DFT results

crystal  system  theory  remark  log10(forward TOF / s⁻¹) at 250 °C, without the back reaction
(2×1) oxygen-covered Mo(110) surface (½ ML in threefold sites)  reaction Mo(CO)6 → Mo(CO)5* + CO*, lateral cell area 1.12 nm², under 10 Pa of gas  transition-state theory on r2SCAN+rVV10  this method missed its lab check on sticking probabilities; no saddle was found  4.2